Simulation summary

Compound & Symmetry & Functional & Ni-projected ⟨ω$_{ph}$⟩ [cm-1] & Pt-projected ⟨ω$_{ph}$⟩ [cm-1] \\
\hline
Ni$_{3}$Pt & No. 139 & DFT (r2SCAN) & 196 & 125 \\